Simulation summary

## Si3N4, (0001) film, about 7 Å thick, with P for the outermost N
DFT-PBEsol results
average nearest-neighbour interatomic distance: 1.713 Å
distance between the outermost atomic planes: 8.107 Å
nearest-neighbor distance between a substituted site and the rest of the film: 2.254 Å